First-principles data

Compound; Case; Functional; Remark; Result
a-Al2O3 with a surface OH coverage of 7.2 per nm²; inhibitor layer of FC6H4NH2 (bound by FC6H4NH2 + OH* → C6H5NF* + H2O), 1.11 nm² cell; ωB97M-V//r²SCAN+rVV10; "r2SCAN+rVV10 missed its lab check on layers' densities and losses; one patch of a glass that a learned potential made; the slab has a lower form"; "ΔE per molecule added, θ = 0 → 0.9 nm⁻² -0.03 eV; ΔE per molecule added, θ = 0.9 → 1.8 nm⁻² -0.11 eV; ΔE per molecule added, θ = 1.8 → 2.7 nm⁻² 0.11 eV"
Si(111):H (1 H per topmost Si); ordered monolayer of the alkene C14H28 (Si-H* + R-CH=CH2 → Si-CH2CH2R*, R = dodecyl); BEEF-vdW on rev-vdW-DF2 geometries; "not checked against measurements; a small difference, which magnifies errors"; "grafting energy per additional molecule between grafting densities of 3.13 and 3.91 nm⁻² (negative = favourable) -1.0 eV; grafting energy per additional molecule between grafting densities of 3.91 and 5.21 nm⁻² (negative = favourable) 2.7 eV"